{"compound": "wurtzite Al0.67Sc0.33N(0001) sandwiched between short-circuited Ti-terminated TiB2(0001) electrodes", "system": "8 cation layers, cation-ordered alloy with the minority species in zigzag chains, AlB2-structured TiB2 strained into lattice match with the film, sharp-interface monodomain model", "method": "PBEsol in Quantum ESPRESSO on r2SCAN+rVV10 geometries", "remark": "the same calculation in HSE06 missed its lab check; the electrode is strained by up to 6.8%; sensitive to spin", "electron barrier height for polarization directed away from the interface [eV]": 0.42, "Schottky barrier for electrons ΦBn (P toward the contact) [eV]": 1.45, "hole injection barrier at the electrode from which the polarization points away [eV]": 2.52, "depth of the valence-band maximum below the electrode Fermi level (P toward the interface) [eV]": 1.49}
{"compound": "LaNi9Si2", "space_group": "I41/amd", "system": "after r2SCAN structural relaxation", "method": "LAK + Boltzmann transport with a constant mean free path", "remark": "the same calculation in r2SCAN missed its lab check; so anisotropic that a polycrystal's value can lie far from the mean", "apparent carrier concentration from the magnitude of the mean Hall coefficient at 295 K [×10²² cm⁻³]": 13.6, "μ_Hall/ℓ (T = 295 K, MFP ℓ in nm) [cm²/(V s)]": 0.234}
{"compound": "the gas-phase dissociation Ta(NtBu)(NMe2)⁻ → Ta(NtBu)⁻ + NMe2", "method": "ωB97M-V//ωB97X-D3(BJ)", "remark": "not checked against measurements", "energy change on dissociation at 0 K [eV]": 3.92}
{"compound": "HCl/chlorinated m-HfO2(-111) with 2.3 terminal + 6.9 bridging Cl nm⁻²", "system": "adsorbed without dissociation, 0.76/nm²", "method": "rev-vdW-DF2//r2SCAN+rVV10", "remark": "not checked against measurements", "adsorption energy, defined as E(adsorbate/surface) − E(surface) − E(free adsorbate) [eV]": -0.26}
{"compound": "gas-phase reaction Si(NMe2)4 + HF → SiF(NMe2)3 + HNMe2", "method": "r2SCAN-D4//PBE0-D3(BJ)", "remark": "not checked against measurements; the barrier from the reactants' complex may be much higher", "one-step activation enthalpy at 298 K relative to the separated reactants [kJ mol⁻¹]": 22.3}
{"compound": "Ru(s) formation from RuO4(g) and 4 CH3CH(CH3)OH(g) with 4 CH3C(CH3)O(g) and 4 H2O(g) as by-products", "method": "r2SCAN+rVV10//rev-vdW-DF2", "remark": "this method missed its lab check, putting depositions too far uphill", "electronic energy of reaction [eV]": -3.76, "reaction free energy ΔG(T = 200 °C, pi = 1 bar for each gas) [eV]": -6.57, "reaction free energy ΔG(T = 300 °C, pi = 1 bar for each gas) [eV]": -7.10, "reaction free energy ΔG(T = 400 °C, pi = 1 bar for each gas) [eV]": -7.63}
{"compound": "diamond cubic Si", "space_group": "Fd-3m", "system": "Pt on Si's site next to interstitial O, charge 0, atom: Si with 1 O at 1.62 Å, 1 Pt at 2.31 Å and 2 Si at 2.34 Å, 1.6 Å from the defect", "method": "r2SCAN ΔSCF", "remark": "such values missed their lab check; one k-point can split like atoms by about 0.3 eV; the frozen core may make Si's shifts 10 to 20% too large", "Si 2p BE shift vs. pristine crystal [eV]": 0.65, "initial-state contribution to the Si 2p core-level shift relative to the perfect crystal [eV]": 0.48, "final-state contribution to the Si 2p core-level shift relative to the perfect crystal [eV]": 0.17}
{"compound": "β-Si3N4(0001) termination carrying 6.0 NH2 + 6.0 NH per nm²", "system": "O atom (in C6O6W; bonded to C, and to Si of the surface) of reacted W(CO)6 (turned into C6H2NO6W (with NH2 from the slab, on Si)), θ = 0.67 nm⁻²", "method": "r2SCAN+rVV10", "remark": "other products may be lower", "r(O-C) [angstrom]": 1.32, "O(adsorbate)-Si(surface) bond distance [angstrom]": 1.71, "perpendicular height above the outermost heavy atom of the adsorbate-free substrate [angstrom]": -0.1}